ludwigite-type Ni₂GaO₂(BO₃) was studied in HSE06 hybrid DFT, where its calculated E_g^dir equals 4.83 eV. trigonal RbAgSbCl₆ in P312, No. 149 was studied in r²SCAN+rVV10, where its calculated E_g^dir equals 0.44 eV and its calculated band gap in the presence of spin-orbit coupling equals 0.41 eV. orthorhombic ordered TlI₀.₂₅Br₀.₇₅ in Cmmm, No. 65 was studied in HSE06 hybrid DFT, where its calculated E_g^dir equals 2.49 eV, its calculated band gap in the presence of spin-orbit coupling equals 2.20 eV and its calculated minimum direct band gap with spin-orbit coupling equals 2.20 eV. Within HSE06 hybrid DFT, Rb3VOF5 in I4mm is found to have a calculated E_g^dir of 4.18 eV. Within HSE06 hybrid DFT, Rb2KMg2Cl7 in I4/mmm is found to have a calculated E_g^dir of 6.54 eV and a calculated band gap in the presence of spin-orbit coupling of 6.17 eV. Within HSE06 hybrid DFT, cubic Cs₂PbMgI₆ in Fm-3m, No. 225 is found to have a calculated E_g^dir of 3.21 eV, a calculated band gap in the presence of spin-orbit coupling of 2.37 eV and a calculated minimum direct band gap with spin-orbit coupling of 2.70 eV. Within r2SCAN meta-GGA, monoclinic CoRhTiSe₄ in Cm, No. 8 is found to have a calculated E_g^dir of 0.36 eV. Within HSE06 hybrid DFT, anticotunnite Li₂S is found to have a calculated E_g^dir of 5.18 eV and a calculated band gap in the presence of spin-orbit coupling of 4.93 eV. Within r²SCAN+U, monoclinic Rb₂Cu₃CrF₁₂ in C2/m, No. 12 is found to have a calculated E_g^dir of 1.13 eV. hexagonal BaMnO₃ in P-6m2, No. 187 was studied in HSE06 hybrid DFT, where its calculated E_g^dir equals 3.50 eV. Within r²SCAN+rVV10, Li2HgCl4 in P-42m is found to have a calculated E_g^dir of 3.19 eV and a calculated band gap in the presence of spin-orbit coupling of 3.16 eV. cubic BiRhTe in P2₁3, No. 198 was studied in HSE06 hybrid DFT, where its calculated E_g^dir equals 0.62 eV, its calculated band gap in the presence of spin-orbit coupling equals 0.28 eV and its calculated minimum direct band gap with spin-orbit coupling equals 0.55 eV. SrLa2O4 in Pnma was studied in HSE06 hybrid DFT, where its calculated E_g^dir equals 4.75 eV and its calculated band gap in the presence of spin-orbit coupling equals 4.67 eV. Within HSE06 hybrid DFT, hexagonal BaMgGe in P6₃/mmc, No. 194 is found to have a calculated E_g^dir of 0.25 eV, a calculated band gap in the presence of spin-orbit coupling of 0.19 eV and a calculated minimum direct band gap with spin-orbit coupling of 0.19 eV. Within HSE06 hybrid DFT, trigonal Ac₃Mg₂TcO₉ in P-3m1, No. 164 is found to have a calculated E_g^dir of 1.46 eV. Sr3SbAs2 in P-62m was studied in HSE06 hybrid DFT, where its calculated E_g^dir equals 1.29 eV, its calculated band gap in the presence of spin-orbit coupling equals 0.21 eV and its calculated minimum direct band gap with spin-orbit coupling equals 1.19 eV. struvite-type RbMgAsO₄·6H₂O was studied in r²SCAN+rVV10, where its calculated E_g^dir equals 5.08 eV. trigonal Cs₂TeF₆ in P-3m1, No. 164 was studied in HSE06 hybrid DFT, where its calculated E_g^dir equals 5.21 eV, its calculated band gap in the presence of spin-orbit coupling equals 4.94 eV and its calculated minimum direct band gap with spin-orbit coupling equals 5.03 eV. monoclinic CeYO₂Se in Cm, No. 8 was studied in r2SCAN meta-GGA, where its calculated E_g^dir equals 0.59 eV. triclinic Li₅Fe₃Sn₂O₁₀ in P-1, No. 2 was studied in HSE06 hybrid DFT, where its calculated E_g^dir equals 1.71 eV and its calculated band gap in the presence of spin-orbit coupling equals 1.65 eV. trigonal Ba₃MnSb₂O₉ in P-3m1, No. 164 was studied in HSE06 hybrid DFT, where its calculated E_g^dir equals 0.95 eV and its calculated band gap in the presence of spin-orbit coupling equals 0.72 eV. Within r²SCAN+rVV10, monoclinic CsAgZrSe₂S in P2₁/m, No. 11 is found to have a calculated E_g^dir of 1.24 eV. monoclinic Ca₂MnRhO₆ in P2₁/m, No. 11 was studied in HSE06 hybrid DFT, where its calculated E_g^dir equals 1.09 eV. monoclinic C₁₄H₁₈O₄ in P2₁, No. 4 was studied in HSE06 hybrid DFT, where its calculated E_g^dir equals 4.37 eV and its calculated band gap in the presence of spin-orbit coupling equals 4.37 eV. Within HSE06 hybrid DFT, monoclinic InSI in P2₁/c, No. 14 is found to have a calculated E_g^dir of 2.90 eV, a calculated band gap in the presence of spin-orbit coupling of 2.64 eV and a calculated minimum direct band gap with spin-orbit coupling of 2.64 eV. tetragonal Ca₄AsSe₂Cl in I4/mmm, No. 139 was studied in r²SCAN+rVV10, where its calculated E_g^dir equals 1.74 eV. Within r²SCAN+U, tetragonal RaLaNiRuO₆ in I-4, No. 82 is found to have a calculated E_g^dir of 1.38 eV and a calculated band gap in the presence of spin-orbit coupling of 1.22 eV. Within HSE06 hybrid DFT, monoclinic C₈H₇KO₂S in P2₁/c, No. 14 is found to have a calculated E_g^dir of 4.31 eV and a calculated band gap in the presence of spin-orbit coupling of 4.31 eV. tetragonal ordered AgI₀.₂₅Cl₀.₇₅ in I-42m, No. 121 was studied in HSE06 hybrid DFT, where its calculated E_g^dir equals 2.56 eV, its calculated band gap in the presence of spin-orbit coupling equals 2.47 eV and its calculated minimum direct band gap with spin-orbit coupling equals 2.47 eV. Within HSE06 hybrid DFT, monoclinic KPaCl₆ in C2/m, No. 12 is found to have a calculated E_g^dir of 4.13 eV, a calculated band gap in the presence of spin-orbit coupling of 3.92 eV and a calculated minimum direct band gap with spin-orbit coupling of 3.92 eV. Within HSE06 hybrid DFT, trigonal BaGeV₂O₈ in P-3, No. 147 is found to have a calculated E_g^dir of 4.93 eV and a calculated band gap in the presence of spin-orbit coupling of 4.80 eV. Within HSE06 hybrid DFT, trigonal RbPdIrO₆ in P312, No. 149 is found to have a calculated E_g^dir of 0.78 eV.